According to r2SCAN meta-GGA, CaNiSi in C2/m has a field gradient Vzz (Ca) of -1.61 ×10²¹ V/m², a field gradient's asymmetry (Ca) of 0.72, a quadrupole coupling size (Ca) of 1.59 MHz, a highest NQR line (Ca) of 0.322 MHz, a field gradient Vzz (Ni) of -2.49 ×10²¹ V/m² and a field gradient's asymmetry (Ni) of 0.12.

At the r2SCAN meta-GGA level, rhombohedral intermetallic Y3Fe6CoNi2 in No. 166 shows a magnetisation of 0.99 T and a spin polarisation at Fermi level of -30 %.

According to r2SCAN meta-GGA, hexagonal Ta2SiC in No. 194 has a states at the Fermi level per eV per atom of its element (Ta 5d) of 0.38, a states at the Fermi level per eV per atom of its element (Si 3p) of 0.22 and a states at the Fermi level per eV per atom of its element (C 2p) of 0.084.

According to r2SCAN+U, orthorhombic YVO3 (yttrium vanadium oxide) in No. 74 has a hole mass (along a) of 5.0 m_e, a hole mass (along c) of 5.6 m_e and a hole mass (along b) of 22 m_e.

At the r2SCAN+rVV10 level, monoclinic MgN2Cl2 in No. 12 shows an electrons per atom (filled shells, N 2p) of 3.0, a band centre from the valence band top (filled shells, N 2p) of -3.53 eV, an electrons per atom (filled shells, Cl 3p) of 5.7 and a band centre from the valence band top (filled shells, Cl 3p) of -1.16 eV.

At the r2SCAN+rVV10 level, orthorhombic La2AlTe (lanthanum aluminum telluride) in No. 63 shows an energy above hull of 36 meV/atom, a cohesive energy of 4.80 eV/atom, a density of 5.60 g/cm³ and a formation energy with spin-orbit coupling of -1.117 eV/atom.

According to r2SCAN+rVV10, monoclinic Cs4(O2)F3 in No. 15 has a volume of 25 Å³ per atom.

According to r2SCAN meta-GGA, tetragonal Ba3NiON2 in No. 123 has a mean electron effective mass of 0.69 electron masses.

At the r2SCAN+U level, CaPuCl6 in R-3 shows a net magnetic moment of 0.5 μB per atom.

According to r2SCAN+rVV10, orthorhombic ordered Rb0.5Li0.5BiSe2 in No. 63 has an electrons per atom (filled shells, Rb 4p) of 6.0, a band centre from the valence band top (filled shells, Rb 4p) of -10.41 eV, an electrons per atom (filled shells, Bi 6s) of 2.0, a band centre from the valence band top (filled shells, Bi 6s) of -10.19 eV, an electrons per atom (filled shells, Bi 6p) of 2.3 and an electrons per atom (filled shells, Se 4p) of 4.8.

According to r2SCAN meta-GGA, cubic Ba6Ni25S27 (barium nickel sulfide) in No. 221 has an interband ε2 (3 eV) of 3.3 and an interband ε2 (5 eV) of 7.1.

At the r2SCAN meta-GGA level, orthorhombic intermetallic Sc5CoIn2 in No. 55 shows a volume of 21 Å³ per atom.

At the r2SCAN+U level, neodymium iron garnet (Nd3Fe5O12) shows a nearest neighbours (Fe–O) of 1.88 Å and a nearest neighbours (Nd–O) of 2.43 Å.

At the r2SCAN+rVV10 level, monoclinic Y3CuTe2 (yttrium copper telluride) in No. 12 shows a permittivity at 633 nm (ε1) of 2.5 and a permittivity at 633 nm (ε2) of 5.6.

According to r2SCAN+U, monoclinic KFeBP2O8(OH) in No. 14 has an electrons per atom (filled shells, B 2p) of 1.1, a band centre from the valence band top (filled shells, B 2p) of -6.58 eV, an electrons per atom (filled shells, P 3p) of 1.1, a band centre from the valence band top (filled shells, P 3p) of -5.23 eV, an electrons per atom (filled shells, O 2p) of 5.0 and a band centre from the valence band top (filled shells, O 2p) of -2.99 eV.

According to r2SCAN meta-GGA, PtB in P-1 (remark: metallic, and in good metals electrons carry most of the heat) has a bulk over shear modulus of 3.05, a longitudinal sound speed of 4.74 km/s, a transverse sound speed of 2.27 km/s, a mean sound speed of 2.55 km/s, a Debye temperature of 334 K and a minimum lattice thermal conductivity of 1.0 W/(m K).

At the r2SCAN meta-GGA level, monoclinic La2W3Si4 (lanthanum tungsten silicide) in No. 14 shows a states at Fermi level with spin-orbit coupling of 0.36 per eV per atom and a cohesive energy with spin-orbit coupling of 5.78 eV/atom.

According to r2SCAN meta-GGA, ZrCo2Al5 in I4/mmm has a Curie temperature of 28 K, a mean field temperature of 31 K, a Curie Weiss temperature of 31 K and a magnon bandwidth of 88 meV.

According to r2SCAN meta-GGA, hexagonal Mg2Pt3Ge (magnesium platinum germanide) in No. 194 has an interband ε2 (3 eV) of 11 and an interband ε2 (5 eV) of 6.6.

At the r2SCAN+rVV10 level, cristobalite-like GeSe2 in No. 122 shows a shear modulus of 14.0 GPa, a Young's modulus of 35.0 GPa, a Poisson ratio of 0.25, a density of 4.73 g/cm³, a hydrostatic bulk modulus of 20.3 GPa and a universal anisotropy index of 4.8. As measured, GeSe2 (amorphous) has a shear modulus of 11 GPa, a Young's modulus of 27.5 GPa and a density of 4.16 g/cm³ (293 K).

At the r2SCAN+rVV10 level, tetragonal AgPuTe2 (silver plutonium telluride) in No. 113 shows a nearest neighbours (Ag–Te) of 2.92 Å and a nearest neighbours (Pu–Te) of 3.06 Å.

At the r2SCAN meta-GGA level, NbV2Sb in P42/mmc (remark: With all its spins parallel, the crystal lies 3.4 meV per spin above this order in r2SCAN, which is far less than in the model. So its spins don't follow the model, and none of these values can be relied on) shows a mean spins with what they induce (V) of 0.40 μB.

According to HSE06 hybrid DFT, trigonal CsNaSnF6 (cesium sodium tin fluoride) in No. 149 has a computed band gap of 7.8 eV.

At the r2SCAN+rVV10 level, C14H10Cu2N6O in Pc shows an electrons per atom (filled shells, Cu 3d) of 9.6, a band centre from the valence band top (filled shells, Cu 3d) of -1.28 eV, an electrons per atom (filled shells, C 2p) of 2.5, a band centre from the valence band top (filled shells, C 2p) of -5.95 eV, an electrons per atom (filled shells, O 2p) of 4.6 and a band centre from the valence band top (filled shells, O 2p) of -5.32 eV.